First-principles data

## B3 aluminum antimonide, -1.5% biaxial strain in the (110) plane
PBEsol on HSE06 bands + spin-orbit coupling results
direction-averaged μe at 300 K: 280.3 cm²/(V s)
electron mobility μn (avg. in strained plane, T = 300 K): 111.4 cm²/(V s)
μe,⊥(300 K) along the strain-plane normal: 618.2 cm²/(V s)
300 K hole mobility μp, avg. over crystal directions: 987.8 cm²/(V s)
mean μp within the strained plane at T = 300 K: 1281 cm²/(V s)
hole mobility μh normal to the plane of strain at 300 K: 401.6 cm²/(V s)
measured: unstrained AlSb (cubic, F-43m): electron mobility = 200 cm²/(V s) (300 K); unstrained AlSb (zincblende, F-43m): hole mobility = 0.04 m²/(V s), or 400 cm²/(V s) (298 K)

## ScInN2 (P-4m2)
PBEsol on HSE06 bands + spin-orbit coupling results
direction-averaged μe at 300 K: 596.5 cm²/(V s)
basal-plane component of the electron mobility tensor at 300 K: 644.8 cm²/(V s)
μe along c at 300 K: 500.0 cm²/(V s)
300 K hole mobility μp, avg. over crystal directions: 43.87 cm²/(V s)
μh in the basal plane at 300 K: 40.62 cm²/(V s)
hole mobility along the c axis at 300 K: 50.35 cm²/(V s)